Formula & System & Method & Remark & Result \\
\hline
melt-quenched amorphous InGaZnO$_{4}$ (quench rate 270 K/ps) & O atom (bonded to 1 In, 2 Ga and 1 Zn; 3.98 Å from the defect) at interstitial H (charge -1; as a hydroxyl; nearest metals Ga at 2.3 Å, Ga at 2.8 Å, In at 3.3 Å, In at 3.3 Å and In at 3.6 Å) & r²SCAN & such values missed their lab check; a learned potential made the glass; metals trap two of the electrons, and in HSE06 such forms are almost never as stable as charge +1 & quadrupole coupling C_Q of ¹⁷O -1.80 MHz; field-gradient asymmetry η 0.76 \\
amorphous In-Ga-Zn oxide (In:Ga:Zn = 2:1:1) & O atom (bonded to 2 In and 2 Zn; 2.80 Å from the defect) at interstitial H (charge +1; as a hydroxyl; nearest metals Zn at 2.3 Å, Ga at 2.4 Å, Zn at 2.9 Å, Zn at 3.0 Å and In at 3.0 Å) & HSE06 on r2SCAN geometries & such values missed their lab check; a learned potential made the glass; the structure isn't a minimum in HSE06 & quadrupole coupling C_Q of ¹⁷O -1.95 MHz \\